Calculated properties

DFT-r2SCAN gives Mg2In3Sn3 [Pmmm] a resistivity × MFP, worst axis of 11.6 ×10⁻¹⁶ Ω m².
DFT-r2SCAN predicts that monoclinic Ni₃Sb₂Se₂ [C2/m] has a resistivity × MFP, worst axis of 31.4 ×10⁻¹⁶ Ω m².
DFT-r2SCAN predicts that tetragonal TiVZn₂ [P4/mmm] has a resistivity × MFP, worst axis of 36.3 ×10⁻¹⁶ Ω m².
DFT-r2SCAN gives rhombohedral Co₂RhSc₄ [R3̄m] a resistivity × MFP, worst axis of 35.3 ×10⁻¹⁶ Ω m².